{"compound": "BaPtF", "space_group": "R-3m, rhombohedral", "method": "LDA", "calculated smallest direct gap [eV]": 0.948}